bare Cu(111) versus amorphous SiO2 with 4.1 OH per nm², initial uptake of tetrakis(dimethylamido)zirconium with no inhibitor, precursor at 10 Pa
functional: transition-state theory on r2SCAN+rVV10 (no better than guessing on published processes)
remark: this method missed its lab check on sticking probabilities; first steps on ideal surfaces, not a film's selectivity; one patch of a glass that a learned potential made; the slab has a lower form; this approach missed its lab check on selectivity; uptake on Cu(111) may be too high; uptake on SiO2 may be too high
log10 of the ratio of the uptake rate on Cu(111) to that on SiO2 at 150 °C: 0.0
log10 of the ratio of the uptake rate on Cu(111) to that on SiO2 at 250 °C: 0.0
log10 of the ratio of the uptake rate on Cu(111) to that on SiO2 at 350 °C: 0.0